With DFT-LDA, we obtain for Ti-site-substituted BaTiO₃ in the perovskite structure (1 Ce per 8 f.u.) (R3m, relaxed at zero stress, pseudocubic axes a ≤ b ≤ c, monodomain, mechanically clamped response at 0 K) (remark: the same calculation in r2SCAN+rVV10 missed its lab check; the cell is polar, so this may be a frozen ferroelectric's response) a mean static relative permittivity of 39.2, a total (electronic + ionic) dielectric constant along a of 39.2, a zero-frequency dielectric constant for E ∥ b of 39.2 and a static dielectric tensor component ε_cc of 39.2. Calculations on RP-phase Sr₄Hf₃O₁₀ (monodomain epitaxial (001) film, misfit strain 0%, P21/c symmetry, a ≤ b in the ideal RP setting, at 0 K and constant strain) with DFT-LDA (remark: not checked against measurements; the Ruddlesden-Popper cell can't hold tilts that may lower it) yield a mean static relative permittivity of 24.5, a static dielectric constant ε_s normal to the film plane of 19.2, a total (electronic + ionic) dielectric constant along a of 27.1, a zero-frequency dielectric constant for E ∥ b of 27.1 and a static dielectric tensor component ε_cc of 19.2. With DFT-LDA, we obtain for CaTiO₃ in the perovskite structure with 1 Sr and 1 Hf substituting for Ca and Ti, respectively, per 8 f.u. (single stress-free SQS, space group P1, pseudocubic axes a ≤ b ≤ c, single-domain response at 0 K and constant strain) (remark: the same calculation in r2SCAN+rVV10 missed its lab check; the perovskite cell's tilts and polarity may come from its cation order; the cell is polar, so this may be a frozen ferroelectric's response; r2SCAN+rVV10 overestimates undoped CaTiO3's permittivity) a mean static relative permittivity of 200, a total (electronic + ionic) dielectric constant along a of 227, a zero-frequency dielectric constant for E ∥ b of 259 and a static dielectric tensor component ε_cc of 114. Calculations on ZrO₂ (polar orthorhombic, No. 29) doped with Ge and Sn on 3.12% and 3.12% of the cation sites respectively (fully relaxed, single Zr₃₀GeSnO₆₄ SQS) with HSE06 hybrid DFT yield a tr(ε^S)/3 (static, relative) of 25.6, a static dielectric constant along the long a axis at fixed strain of 20.3, a static relative permittivity ε_r along the b axis at constant strain of 27.9 and a polar-axis (c) static dielectric constant, strain-clamped of 28.5. Calculations on P21/c Hf₀.₅Zr₀.₅O₂ with 3.12% of the cations replaced by Zn, charge-balanced by O vacancies at 1.56% site concentration (lattice-matched to the polar phase's (111) plane under +2% biaxial strain, own minimum-energy orientation, cation disorder from a single Zr₁₆Hf₁₅ZnO₆₃ SQS) with r²SCAN+rVV10 (remark: not checked against measurements) yield a tr(ε^S)/3 (static, relative) of 19.8, a zero-frequency out-of-plane permittivity, strain-clamped, with long axis roughly 55° and twofold axis roughly 55° from the film normal and the normal in the obtuse monoclinic angle of 20.9, an orientationally averaged ε_∞ of 4.84, a lowest principal low-frequency permittivity at constant strain, electronic plus ionic of 17.1, an intermediate principal value of the clamped static dielectric tensor of 20.7 and a maximum principal static dielectric constant, strain-clamped of 21.6. With DFT (PBEsol), we obtain for perovskite SrHfO3 with 1 Cd for Sr in 8 formula units (stress-free, space group P-4m2, pseudocubic axes a ≤ b ≤ c, single domain at 0 K and fixed strain) (remark: the same calculation in r2SCAN+rVV10 missed its lab check) a mean static relative permittivity of 45.9, a total (electronic + ionic) dielectric constant along a of 43.7, a zero-frequency dielectric constant for E ∥ b of 43.7 and a static dielectric tensor component ε_cc of 50.1. With HSE06 hybrid DFT, we obtain for HfO₂ (polar orthorhombic, No. 29) doped with Gd on 12.5% of cation sites and F on 6.25% of anion sites (fully relaxed, single Hf₂₈Gd₄O₆₀F₄ SQS) a tr(ε^S)/3 (static, relative) of 20.5, a static dielectric constant along the long a axis at fixed strain of 18.4, a static relative permittivity ε_r along the b axis at constant strain of 21.3 and a polar-axis (c) static dielectric constant, strain-clamped of 21.8. With DFT-LDA, we obtain for the 8-formula-unit perovskite SrHfO₃ cell containing 1 Mg and 1 W in place of Hf atoms (most stable configuration found, fully relaxed (zero stress), space group P1̄, a ≤ b ≤ c in pseudocubic setting, single domain, clamped, 0 K) (remark: the same calculation in r2SCAN+rVV10 missed its lab check) a mean static relative permittivity of 33.2, a total (electronic + ionic) dielectric constant along a of 36.4, a zero-frequency dielectric constant for E ∥ b of 34.3 and a static dielectric tensor component ε_cc of 28.9. Calculations on a (001) BaTiO₃/CaTiO₃ perovskite SL (1 and 1 cation planes in turn, stress-free, space group Aem2, pseudocubic axes a ≤ b, single domain at 0 K and fixed strain) with DFT-LDA (remark: the same calculation in r2SCAN+rVV10 missed its lab check; a very soft mode makes the permittivity uncertain normal to the layers; the cell is polar, so this may be a frozen ferroelectric's response) yield a mean static relative permittivity of 105, a total (electronic + ionic) out-of-plane dielectric constant of 177, a total (electronic + ionic) dielectric constant along a of 109, a zero-frequency dielectric constant for E ∥ b of 28.6 and a static dielectric tensor component ε_cc of 177. With DFT (PBEsol), we obtain for Pca2_1 HfO₂:(La,Y) with 3.12% La and 3.12% Y on the cation sublattice and 1.56% charge-compensating V_O on the O sublattice (fully relaxed, single Hf₃₀LaYO₆₃ SQS) a tr(ε^S)/3 (static, relative) of 22.7, a static dielectric constant along the long a axis at fixed strain of 20.5, a static relative permittivity ε_r along the b axis at constant strain of 24.2 and a polar-axis (c) static dielectric constant, strain-clamped of 23.4. With DFT-LDA, we obtain for the 8-formula-unit perovskite SrHfO₃ cell containing 1 Bi and 1 Li in place of Sr atoms (minimum-energy configuration among those sampled, fully optimized, Pm symmetry, a ≤ b ≤ c in pseudocubic notation, monodomain, clamped-cell response at 0 K) (remark: the same calculation in r2SCAN+rVV10 missed its lab check; a very soft mode makes the permittivity uncertain along one axis; the cell is polar, so this may be a frozen ferroelectric's response) a mean static relative permittivity of 57.1, a total (electronic + ionic) dielectric constant along a of 50.9, a zero-frequency dielectric constant for E ∥ b of 27.4 and a static dielectric tensor component ε_cc of 93.0. With r²SCAN+rVV10, we obtain for polar orthorhombic (Pca21) ZrO2 with Ca on 6.25% of the cation sites and Mo on 6.25% of the cation sites (stress-free, one quasi-random Zr28Ca2Mo2O64 cell) a tr(ε^S)/3 (static, relative) of 28.2, a static dielectric constant along the long a axis at fixed strain of 22.6, a static relative permittivity ε_r along the b axis at constant strain of 29.8 and a polar-axis (c) static dielectric constant, strain-clamped of 32.1. With HSE06 hybrid DFT, we obtain for Ge-doped t-Hf₀.₇₅Zr₀.₂₅O₂ (P42/nmc, 6.25% Ge on cation sites) (fully relaxed, single Hf₂₃Zr₇Ge₂O₆₄ SQS) (remark: the same calculation in r2SCAN+rVV10 missed its lab check; the tetragonal cell is distorted, and is tetragonal only on average; the cell is held, and may deform if free) a tr(ε^S)/3 (static, relative) of 41.9, a lowest principal low-frequency permittivity at constant strain, electronic plus ionic of 18.9, an intermediate principal value of the clamped static dielectric tensor of 46.0 and a maximum principal static dielectric constant, strain-clamped of 60.7. With DFT (PBEsol), we obtain for monoclinic (P21/c) Hf0.5Zr0.5O2 with La on 6.25% of the cation sites, Y on 6.25% of the cation sites and compensating vacancies on 3.12% of the O sites (stress-free, one quasi-random Hf14Zr14La2Y2O62 cell) a tr(ε^S)/3 (static, relative) of 20.5, a lowest principal low-frequency permittivity at constant strain, electronic plus ionic of 17.5, an intermediate principal value of the clamped static dielectric tensor of 21.3 and a maximum principal static dielectric constant, strain-clamped of 22.5. Calculations on P21/c ZrO₂ with 9.38% of the cations replaced by La and 9.38% by V (fully relaxed, single Zr₂₆La₃V₃O₆₄ SQS) with r²SCAN+rVV10 yield a tr(ε^S)/3 (static, relative) of 25.5, a lowest principal low-frequency permittivity at constant strain, electronic plus ionic of 20.2, an intermediate principal value of the clamped static dielectric tensor of 26.8 and a maximum principal static dielectric constant, strain-clamped of 29.6. Calculations on HfO₂ in the tetragonal P42/nmc phase with 6.25% yttrium and 3.12% tungsten substitution on the cation sublattice (fully relaxed, single Hf₂₉Y₂WO₆₄ SQS) with DFT (PBEsol) (remark: the same calculation in r2SCAN+rVV10 missed its lab check; the tetragonal cell is distorted, and is tetragonal only on average; functionals disagree widely; the atoms moved further after the cell was relaxed, which leaves some stress) yield a tr(ε^S)/3 (static, relative) of 32.4, a lowest principal low-frequency permittivity at constant strain, electronic plus ionic of 25.3, an intermediate principal value of the clamped static dielectric tensor of 35.1 and a maximum principal static dielectric constant, strain-clamped of 36.7. Calculations on SrTiO₃ perovskite (2 Er_Ti + 1 O vacancy per 8 f.u.) (most stable configuration found, fully relaxed, P1 symmetry, pseudocubic a ≤ b ≤ c, clamped single-domain values at 0 K) with DFT (PBEsol) (remark: the same calculation in r2SCAN+rVV10 missed its lab check; the cell is polar, so this may be a frozen ferroelectric's response; omits the quantum motion that keeps real SrTiO3 non-polar) yield a mean static relative permittivity of 33.0, a total (electronic + ionic) dielectric constant along a of 37.7, a zero-frequency dielectric constant for E ∥ b of 32.6 and a static dielectric tensor component ε_cc of 28.7. Calculations on P21/c HfO₂ with 6.25% of the cations replaced by Lu, charge-balanced by O vacancies at 1.56% site concentration (lattice-matched to the polar phase's (001) plane under +2% biaxial strain, own minimum-energy orientation, cation disorder from a single Hf₃₀Lu₂O₆₃ SQS) with r2SCAN meta-GGA (remark: not checked against measurements) yield a tr(ε^S)/3 (static, relative) of 17.4, an out-of-plane static dielectric constant at constant strain, long and twofold axes lying in the film plane of 19.5, an orientationally averaged ε_∞ of 4.48, a lowest principal low-frequency permittivity at constant strain, electronic plus ionic of 14.8, an intermediate principal value of the clamped static dielectric tensor of 17.7 and a maximum principal static dielectric constant, strain-clamped of 19.6. With DFT (PBEsol), we obtain for Sr-site-substituted SrTiO₃ in the perovskite structure (4 Ba per 8 f.u.) (one quasi-random cell, (111) film at -2% biaxial strain, space group Cc, pseudocubic axes a ≤ b ≤ c, single domain at 0 K and fixed strain) (remark: the same calculation in r2SCAN+rVV10 missed its lab check; functionals disagree over twofold along one direction; functionals disagree on whether it's polar; for one orientation of the dopants; the cell is polar, so this may be a frozen ferroelectric's response; omits the quantum motion that keeps real SrTiO3 non-polar) a mean static relative permittivity of 146, a static dielectric constant ε_s normal to the film plane of 134, a total (electronic + ionic) dielectric constant along a of 143, a zero-frequency dielectric constant for E ∥ b of 143 and a static dielectric tensor component ε_cc of 153. Calculations on a (111) BaTiO₃/BaSnO₃ perovskite SL (stress-free R3̄m phase, 3/1 cation-plane repeat, pseudocubic a ≤ b ≤ c, monodomain, clamped (constant strain) at 0 K) with DFT-LDA (remark: the same calculation in r2SCAN+rVV10 missed its lab check; functionals disagree on whether it's polar) yield a mean static relative permittivity of 640, a total (electronic + ionic) out-of-plane dielectric constant of 80.7, a total (electronic + ionic) dielectric constant along a of 640, a zero-frequency dielectric constant for E ∥ b of 640 and a static dielectric tensor component ε_cc of 640. Calculations on tetragonal (P42/nmc) HfO2 with S on 1.56% of the anion sites (stress-free, Hf32O63S cell) with r²SCAN+rVV10 (remark: this method missed its lab check; the tetragonal cell is distorted, and is tetragonal only on average; the cell is held, and may deform if free; functionals disagree widely) yield a tr(ε^S)/3 (static, relative) of 57.6, a lowest principal low-frequency permittivity at constant strain, electronic plus ionic of 18.0, an intermediate principal value of the clamped static dielectric tensor of 39.3 and a maximum principal static dielectric constant, strain-clamped of 115.5. With r²SCAN+rVV10 with PBEsol's Born charges and ε∞, we obtain for zinc-doped TiO₂ in the rutile phase (1 Zn replacing Ti, 1 Zn interstitial, 16-f.u. cell) (T = 0 K, single domain, strain fixed at the zero-stress geometry, most favorable configuration found, SG Cm, ideal rutile cell axes, a ≤ b) (remark: this method missed its lab check; the rutile cell can't hold a distortion that may lower it; undoped rutile TiO2 comes out much too soft) a mean static relative permittivity of 114, a total (electronic + ionic) dielectric constant along a of 91.5, a zero-frequency dielectric constant for E ∥ b of 108 and a static dielectric tensor component ε_cc of 144. With r²SCAN+rVV10, we obtain for Ho-doped polar orthorhombic HfO₂ (Pca2₁) with Ho on 12.5% of cation sites and charge-compensating vacancies on 3.12% of O sites (fully relaxed, single Hf₂₈Ho₄O₆₂ SQS) a tr(ε^S)/3 (static, relative) of 21.9, a static dielectric constant along the long a axis at fixed strain of 19.1, a static relative permittivity ε_r along the b axis at constant strain of 22.0 and a polar-axis (c) static dielectric constant, strain-clamped of 24.7. Calculations on P21/c ZrO₂ with C substituting on 1.56% of anion sites, charge-balanced by O vacancies at 1.56% site concentration (variable-cell relaxation to zero stress, Zr₃₂CO₆₂ supercell) with DFT (PBEsol) yield a tr(ε^S)/3 (static, relative) of 20.6, a lowest principal low-frequency permittivity at constant strain, electronic plus ionic of 17.5, an intermediate principal value of the clamped static dielectric tensor of 21.6 and a maximum principal static dielectric constant, strain-clamped of 22.8. Calculations on polar o-Hf₀.₅Zr₀.₅O₂ with 12.5% of the cations replaced by Ti ((111) growth plane, +2% biaxial strain, disorder represented by a single quasi-random Hf₁₄Zr₁₄Ti₄O₆₄ supercell) with r²SCAN+rVV10 (remark: not checked against measurements) yield a tr(ε^S)/3 (static, relative) of 36.3, an out-of-plane static dielectric constant at fixed strain of 36.8, an orientationally averaged ε_∞ of 5.07, a static dielectric constant along the long a axis at fixed strain of 24.5, a static relative permittivity ε_r along the b axis at constant strain of 38.2 and a polar-axis (c) static dielectric constant, strain-clamped of 46.1. With DFT (PBEsol), we obtain for rutile-phase TiO₂ containing 1 Bi and 1 Ta in place of Ti atoms per 16 formula units (lowest-energy arrangement identified, unstressed, P1, a ≤ b in the ideal rutile setting, single-domain constant-strain response at 0 K) (remark: the same calculation in r2SCAN+rVV10 missed its lab check; the rutile cell can't hold a distortion that may lower it; a very soft mode makes the permittivity uncertain along one axis; functionals disagree on how polar it is; the cell is polar, so this may be a frozen ferroelectric's response; undoped rutile TiO2 comes out much too soft) a mean static relative permittivity of 321, a total (electronic + ionic) dielectric constant along a of 181, a zero-frequency dielectric constant for E ∥ b of 170 and a static dielectric tensor component ε_cc of 610. Calculations on Ho-doped polar orthorhombic Hf₀.₅Zr₀.₅O₂ (Pca2₁) with Ho on 18.8% of cation sites and charge-compensating vacancies on 4.69% of O sites (fully relaxed, single Hf₁₃Zr₁₃Ho₆O₆₁ SQS) with DFT-LDA (remark: the polar phase is strongly distorted; a more distorted form of the stress-free polar phase is lower) yield a tr(ε^S)/3 (static, relative) of 34.1, a static dielectric constant along the long a axis at fixed strain of 22.8, a static relative permittivity ε_r along the b axis at constant strain of 25.6 and a polar-axis (c) static dielectric constant, strain-clamped of 53.8. Calculations on a perovskite BaZrO₃ supercell of 8 formula units with 1 Ba replaced by Zr and another 1 Ba removed (energetically lowest arrangement found, zero-stress geometry, Pmm2, pseudocubic a ≤ b ≤ c, monodomain at 0 K, strain-clamped) with DFT-LDA (remark: the same calculation in r2SCAN+rVV10 missed its lab check; the cell is polar, so this may be a frozen ferroelectric's response) yield a mean static relative permittivity of 32.0, a total (electronic + ionic) dielectric constant along a of 28.6, a zero-frequency dielectric constant for E ∥ b of 33.4 and a static dielectric tensor component ε_cc of 34.0. Calculations on Ruddlesden-Popper Sr4Ti3O10 with 2 Hf for Ti in 2 formula units (lowest arrangement found, stress-free, space group P21/c, the ideal Ruddlesden-Popper cell's axes a ≤ b, single domain at 0 K and fixed strain) with DFT (PBEsol) (remark: the same calculation in r2SCAN+rVV10 missed its lab check; the Ruddlesden-Popper cell can't hold tilts that may lower it; functionals disagree over twofold along one direction) yield a mean static relative permittivity of 71.3, a total (electronic + ionic) dielectric constant along a of 93.4, a zero-frequency dielectric constant for E ∥ b of 93.4 and a static dielectric tensor component ε_cc of 27.0. Calculations on HfO₂, tetragonal, S.G. P42/nmc, C on 1.56% of anion sites, compensating O vacancies on 1.56% of O sites (variable-cell relaxation to zero stress, Hf₃₂CO₆₂ supercell) with HSE06 hybrid DFT (remark: the same calculation in r2SCAN+rVV10 missed its lab check; the tetragonal cell is distorted, and is tetragonal only on average; the cell is held, and may deform if free; functionals disagree widely) yield a tr(ε^S)/3 (static, relative) of 39.9, a lowest principal low-frequency permittivity at constant strain, electronic plus ionic of 19.1, an intermediate principal value of the clamped static dielectric tensor of 40.3 and a maximum principal static dielectric constant, strain-clamped of 60.4. Calculations on polar orthorhombic (Pca21) HfO2 with Mg on 6.25% of the cation sites and Mo on 6.25% of the cation sites (stress-free, one quasi-random Hf28Mg2Mo2O64 cell) with r2SCAN meta-GGA yield a tr(ε^S)/3 (static, relative) of 23.7, a static dielectric constant along the long a axis at fixed strain of 20.2, a static relative permittivity ε_r along the b axis at constant strain of 25.7 and a polar-axis (c) static dielectric constant, strain-clamped of 25.3. With DFT-LDA, we obtain for Hf₀.₅Zr₀.₅O₂ (polar orthorhombic, No. 29) doped with Y and P on 6.25% and 6.25% of the cation sites respectively (fully relaxed, single Hf₁₄Zr₁₄Y₂P₂O₆₄ SQS) a tr(ε^S)/3 (static, relative) of 23.3, a static dielectric constant along the long a axis at fixed strain of 20.1, a static relative permittivity ε_r along the b axis at constant strain of 23.8 and a polar-axis (c) static dielectric constant, strain-clamped of 25.9.